solid Zn4(C4H10NO)3(OMe)(Me)4 (C4H10NO has SMILES CCN([O-])CC), molecular crystal, space group R3, 1 formula unit per primitive cell by rev-vdW-DF2 (remark: this method missed its lab check on differences between like compounds) -> change in zero-point vibrational energy (ZPVE) upon sublimation -3.2 kJ mol⁻¹
clean Cu(111), reaction [C12H28NSi]* + Hf(NMe2)4 → NMe2* + [C12H28NSi]Hf(NMe2)3* (Hf(NMe2)4 = tetrakis(dimethylamido)hafnium) at a full inhibitor layer of (dimethylamino)dimethyl(octyl)silane (bound by SiMe2(nOct)(NMe2) → SiC12H28N* + ½ H2; 1.3 per nm²), 1.48 nm² cell by optB88-vdW//r²SCAN+rVV10 (remark: not checked against measurements; an unconfirmed saddle) -> apparent activation energy relative to the separated reactants 0.78 eV, ΔE‡ (from the adsorbed state) 1.78 eV
gaseous TiCp(OH)3, name: (cyclopentadienyl)trihydroxotitanium by ωB97X-D3(BJ) -> ZPE correction 3.398 eV
Si(001)–SiO2 interface model 3, interstitial H (charge +1; 8.3 Å into the Si from the interface; nearest its centre are H at 0.0 Å, Si at 1.6 Å and Si at 1.6 Å) in a stack by PBEsol on HSE06 geometries (remark: atoms' shifts narrowly missed their lab check; one small model of the interface) -> defect-induced Si 2p BE shift without final-state effects (mean of 2 atoms 1.6 Å from the defect center) 0.94 eV, defect-induced Si 2p BE shift in the initial-state approximation (one atom, 2.9 Å from the defect center) 0.36 eV, defect-induced Si 2p BE shift in the initial-state approximation (one atom, 3.0 Å from the defect center) 0.36 eV, defect-induced Si 2p BE shift without final-state effects (mean of 2 atoms 3.1 Å from the defect center) 0.34 eV, defect-induced Si 2p BE shift without final-state effects (mean of 2 atoms 3.2 Å from the defect center) 0.39 eV, defect-induced Si 2p BE shift without final-state effects (mean of 3 atoms 3.8 Å from the defect center) 0.31 eV
indium gallium zinc oxide in P2/m, (Si_{Ga} + Zn_{Ga}) complex, Ga and Zn ordered in rows, charge 0, atom: Si with 4 O at 1.64 to 1.68 Å, part of the defect by r2SCAN meta-GGA -> QTAIM atomic charge of Si in the ground state 3.20 e
formation of the CrF3⁺/F⁻ ion pair in electron collisions with free CrF4 molecules by B2GP-PLYP-D3(BJ)//ωB97X-D3(BJ) (remark: not checked against measurements) -> 0 K thermochemical threshold energy 11.76 eV
aqueous-phase hydrolysis of the V-O linkage by H3O⁺ in the VO(OH)2-OVO(OH)2 cluster representing V2O5, 3 further explicit waters, etchant at 1 mol/L, hydrolysis by LC-ωPBE-D3(BJ)/SMD//B3LYP-D4 (remark: this method missed its lab check; probably too high, as the hydronium must stay beside the bond; the metal has fewer neighbors than in many solids, so may react far more easily than its film; the metal may hold too few waters; ωB97M-V's barriers on metals are below measured ones; forms with a further bridge, which can be much lower, were left out) -> maximum Gibbs energy rise from the reactants or any minimum to a later transition state at 25 °C 68.6 kJ mol⁻¹, common logarithm of the transition-state theory (TST) rate per bond per second in 1 molar etchant at 25 °C 0.8
Li1 Pd2 Sn1 in Fm-3m, r2SCAN structure by r²SCAN + Boltzmann transport with a constant mean free path (remark: this method missed its lab check; the lattice has imaginary phonons at 295 K in one or more functionals; the bands' parts of the mean Hall coefficient nearly cancel, so unequal scattering could change even its sign) -> low-field Hall coefficient R_0 at T = 295 K 0.056 ×10⁻¹⁰ m³/C
gaseous CoCl(NH2), name: amidochlorocobalt by PBE0-D3(BJ)//ωB97X-D3(BJ) (remark: not checked against measurements) -> vertical IP 9.19 eV, EA (vertical) 1.51 eV, AEA 1.58 eV, anion VDE 1.75 eV
clean Ru(0001), reaction BuPO3H2 → O2P(OH)Bu* + H* (by O-H scission; BuPO3H2 = butylphosphonic acid), 1.01 nm² cell by r²SCAN+rVV10 -> Bader charge on the reacting H atom in the transition state 0.25 e
all-amorphous SiO2-on-InGaZnO4 stack, Zn atom (bonded to 4 O at 1.92 to 2.00 Å; 2.4 Å from the defect's centre; 0.4 Å into the amorphous InGaZnO4 from the interface) at an O vacancy with added 2 H (charge +2; 1.0 Å into the amorphous SiO2 from the interface) in a stack by HSE06 ΔSCF (remark: atoms' shifts narrowly missed their lab check; one small model of the interface; includes a wider rearrangement of the stack) -> E_B − ⟨E_B⟩ for Zn 2p (average taken inside the amorphous InGaZnO4 without the defect) 0.62 eV
Ti(CH3)2Cp2 adsorbed on Al-terminated Al3Ti(110) precovered with 2.7 CH3CH(CH2)CH3 per nm², 1.87 nm² cell by r²SCAN+rVV10//rev-vdW-DF2 (remark: the same calculation in rev-vdW-DF2 missed its lab check on clean surfaces; the program warned about an electronic state; an adsorbed state may be short-lived; it may split as it lands) -> chemisorption or physisorption energy (negative if bound) -1.03 eV